When a (1 0 0)-oriented tetragonal Zn2Rh5Ti surface (I4/mmm, No. 139) (5.9 Å slab) is calculated with HSE12, the work function Φ is 4.78 eV.

When chlorine incorporated on the selenium sublattice (Cl_Se) in tetragonal AgRh2Se4 (I41/amd, No. 141) (1-in-16 replacement) is calculated with HSE06, the density of states within about 0.4 eV of the Fermi energy is 0.341 states/eV per atom.

When a (1 1 0)-oriented orthorhombic CoZrMg surface (Cmcm, No. 63) (12.4 Å slab) is calculated with rVV10, the calculated E_gap is 0.00 eV.

When a (0 1 0)-oriented monoclinic InZnAgSe3 surface (Cm, No. 8) (4.1 Å slab) is calculated with BEEF-vdW, the E_vac − E_VBM is 5.73 eV.

We ran r²SCAN on the (101) surface of Ca3Y (P4/nmm) (11.1 Å film) and found that its density of states within about 0.2 eV of the Fermi energy is 1.347 states/eV per atom.

When a (1 1 0)-oriented cubic CoLiNa2H6 surface (Fm-3m, No. 225) (7.4 Å slab) is calculated with HSE06, the E_vac − E_VBM is 6.25 eV.

We ran WC on the (100) surface of WPt5 (Cmmm) (7.8 Å film) and found that its density of states within about 0.2 eV of the Fermi energy is 0.867 states/eV per atom.

When neutral aluminum on the titanium site (Al_Ti) (site 2 of 5) in trigonal Al2Cu3Ti5 (P3m1, No. 156) (supercell of 40 atoms) is calculated with r²SCAN+D3(BJ), the density of states within about 0.4 eV of the Fermi energy is 0.730 states/eV per atom.

When V5MoFe4 (P4/mmm) is calculated with MACE-MPA-0 (machine-learned potential) (remark: without LO-TO splitting), the highest optical phonon frequency at Γ is 318 cm⁻¹.

When boron incorporated on the nitrogen sublattice (B_N) (next to 4 Hf, 1 Mo and 1 Ti) in orthorhombic MoTiHf2N2 (Amm2, No. 38) (1-in-8 replacement) is calculated with r²SCAN, the density of states within about 0.4 eV of the Fermi energy is 0.501 states/eV per atom.

We ran PBEsol on the (100) surface of NiAgZn4 (C2/m) (8.6 Å film) (remark: doubtful) and found that its density of states within about 0.2 eV of the Fermi energy is 0.356 states/eV per atom.

We ran HSE06 on rhombohedral MnBaF6 (R-3m, No. 166) and found that its highest spin magnetic moment among all atomic sites is 2.674 μB.

We ran PBEsol+SOC on the (001) surface of MnGaSn (I4/mmm) (12.2 Å film) and found that its density of states within about 0.2 eV of the Fermi energy is 0.749 states/eV per atom, its highest spin magnetic moment among all atomic sites is 2.414 μB and its maximum magnitude of the site-projected orbital moment is 0.025 μB.

We ran HSE06 on triclinic CaHBr2 (P-1, No. 2) and found that its a is 4.288 Å and its lattice constant b is 7.430 Å.

When a (11-20)-oriented rhombohedral Pt2CoRh surface (R-3m, No. 166) (9.4 Å slab) is calculated with PBEsol, the density of states within about 0.2 eV of the Fermi energy is 1.535 states/eV per atom, the spin polarisation in the vicinity of the Fermi level is -12.08 % and the highest spin magnetic moment among all atomic sites is 2.067 μB.

When Sb substituting for Se (site 2 of 4) in Mg3Cd3S2Se4 (Cm) (1 in 12) is calculated with HSE12, the calculated highest occupied to lowest unoccupied eigenvalue gap is 1.106 eV, the total spin magnetic moment of the cell is 1 μB and the highest spin magnetic moment among all atomic sites is 0.422 μB.

When a (10-11)-oriented rhombohedral Cu2Ir3 surface (R-3m, No. 166) (9.2 Å slab) is calculated with HSE06, the calculated E_gap is 0.00 eV.

We ran r²SCAN on a neutral nitrogen vacancy (V_N) (site 1 of 3) in triclinic Ti8C3N5 (P-1, No. 2) (supercell of 32 atoms) and found that its density of states within about 0.4 eV of the Fermi energy is 0.333 states/eV per atom.

We ran r²SCAN on copper incorporated on the silver sublattice (Cu_Ag) in monoclinic GaAgLa6 (C2/m, No. 12) (1-in-4 replacement) and found that its energy of substitution is 0.38 eV.

We ran HISS on a neutral silver vacancy (V_Ag) (next to 8 Ag, 2 Mg and 4 Y) in tetragonal Ag5Y2Mg (I4/mmm, No. 139) (supercell of 32 atoms) and found that its density of states within about 0.4 eV of the Fermi energy is 0.424 states/eV per atom.

When a neutral Cu vacancy in CaCu4In (F-43m) (24-atom cell) is calculated with r²SCAN+SOC, the density of states within about 0.4 eV of the Fermi energy is 0.429 states/eV per atom.

We ran HSE06 on a neutral cadmium self-interstitial (Cd_i) in monoclinic ZnCd5S3Se3 (Pm, No. 6) (supercell size: 24 atoms, reference: pure elements) (remark: doubtful: it includes the strain energy of another functional's geometry) and found that its defect formation energy is 3.01 eV.

We ran rev-vdW-DF2 on tin incorporated on the selenium sublattice (Sn_Se) in zinc-blende mercuric selenide (F-43m, No. 216) (dopant: Sn, 25%) (remark: doubtful) and found that its total spin magnetic moment of the cell is 0.461 μB and its highest spin magnetic moment among all atomic sites is 0.117 μB.

When the (001) surface of KInS (Cmcm) (9.0 Å film) is calculated with TM (remark: doubtful: it includes the strain energy of another functional's geometry), the surface energy γ is 0.27 J m⁻².

In experiments on ZnSe (F-43m), the longitudinal speed of sound is 4.37 km/s, the transverse speed of sound is 2.46 km/s and the Debye temperature is 270 K (calorimetric, T to 0 limit, from fit to heat capacity data). In experiments on ZnSe (sphalerite, F-43m), the Poisson's ratio is 0.28 (CVD material). We ran r²SCAN on rock-salt zinc(II) selenide and found that its Poisson's ratio (Voigt–Reuss–Hill average) is 0.280, its polycrystalline longitudinal sound velocity is 4.637 km/s, its transverse wave speed cT in a polycrystalline solid is 2.562 km/s and its ΘD (elastic) is 319.7 K.

We ran TM on a (0 0 1)-oriented alpha-gadolinium sesquisulfide surface (7.5 Å slab) and found that its net spin moment is 2.80 μ_B/atom.

We ran r²SCAN on the (11-20) surface of HfZr2MoC4 (R3m) (6.5 Å film) and found that its average distance from each atom to its closest neighbor is 2.116 Å, its distance between the top and bottom atomic planes of the slab is 4.794 Å and its shortest interatomic distance is 1.980 Å.

We ran BEEF-vdW on RuIr2Cu2Al4 (C2) and found that its density of states within about 0.4 eV of the Fermi energy is 0.658 states/eV per atom.

When tin incorporated on the palladium sublattice (Sn_Pd) (4-fold site) in trigonal palladium silicide (P31m, No. 157) (1-in-18 replacement) is calculated with HSE06, the energy of substitution is 3.45 eV.

When trigonal MoSiGe (P3212, No. 153) is calculated with PBEsol (remark: doubtful), the optical constant k at λ = 589 nm is 2.420.

We ran r²SCAN on sodium incorporated on the barium sublattice (Na_Ba) (site 2 of 2) in orthorhombic BTO (C2221, No. 20) (1-in-6 replacement) and found that its energy of substitution is 4.97 eV.

We ran HSE06 on a neutral silver vacancy (V_Ag) (site 5 of 7) in trigonal In2Ag7Au3 (P3m1, No. 156) (supercell of 48 atoms) and found that its density of states within about 0.4 eV of the Fermi energy is 0.279 states/eV per atom.